First-principles data

## HCOOH(ads) → COOH(ads) + H(ads) on Mo(110) at an O precoverage of 10.7 nm⁻², slab area 1.12 × 10⁻¹⁴ cm² per cell
rev-vdW-DF2 results
remark: this method missed its lab check on clean surfaces' barriers; the layer has a lower arrangement that the search missed; the barrier may be far too high, as the path may not begin at the reactant's lowest pose; counts from the reactant's rearranged layer; the top may be too high, as its layer is in a higher form than the reactant's; any barrier to entering the layer is left out
transition-state energy relative to the gas-phase reactant: -0.40 eV

## HF* → F* + H* on F-precovered Rh(111) (13.9 F atoms/nm²), slab area 1.01 × 10⁻¹⁴ cm² per cell
r2SCAN+rVV10//rev-vdW-DF2 results
remark: the same calculation in rev-vdW-DF2 missed its lab check on clean surfaces' barriers; the slab's lower magnetic state isn't used
transition-state energy relative to the gas-phase reactant: 1.86 eV
transition-state energy relative to that on the clean surface, both referenced to the gas phase: 1.60 eV

## CH3CH(CH3)OH* decomposition to CH3C(CH3)OH* + H* over Ru(0001) in the presence of coadsorbed ethylcyclopentadienyl (EtCp) at 1.9 nm⁻², slab area 1.59 × 10⁻¹⁴ cm² per cell
rev-vdW-DF2 results
remark: this method missed its lab check on clean surfaces' barriers; any barrier to entering the layer is left out
transition-state energy relative to the gas-phase reactant: 0.26 eV